Computed values

Q: What does HSE give for a (101̄0)-oriented surface of hexagonal PdTe (slab thickness = 3.6 Å) (remark: doubtful: it includes the strain energy of another functional's geometry)?
A: The surface energy is 0.26 J/m².

Task: estimate the optB86b-vdW result for a (001)-oriented surface of Au₆Pd₃Mn₂ (C2/m, no. 12) (slab thickness = 9.8 Å) (remark: doubtful: it includes the strain energy of another functional's geometry).
Answer: surface energy 1.71 J/m²

Q: What does MACE-MPA-0 (machine-learned potential) give for a (100)-oriented surface of ordered BaS₀.₂Se₀.₈ (Immm, no. 71) (slab thickness = 6.9 Å)?
A: The surface energy is 0.66 J/m².

Task: estimate the MACE-MPA-0 (machine-learned potential) result for a (112̄0)-oriented surface of BeHgMgS₃ (P3m1, no. 156) (slab thickness = 7.7 Å).
Answer: surface energy 0.18 J/m²

Task: estimate the GGA-PBEsol result for a (101̄0)-oriented surface of Pt₅Fe (P6̄2m, no. 189) (slab thickness = 16.5 Å).
Answer: surface energy 2.38 J/m²

Q: What does vdW-DF3-opt2 give for a (001)-oriented surface of Pd₂Te (I4/mmm, no. 139) (slab thickness = 8.2 Å)?
A: The surface energy is 1.35 J/m².

Task: estimate the HSE result for a (100)-oriented surface of RhRuCaC₂ (I4̄m2, no. 119) (slab thickness = 11.1 Å) (remark: doubtful: it includes the strain energy of another functional's geometry).
Answer: surface energy 1.31 J/m²

Task: estimate the r²SCAN result for the (110) surface of Ta5W (P4/mmm) (4.6 Å film).
Answer: surface energy 2.74 J/m²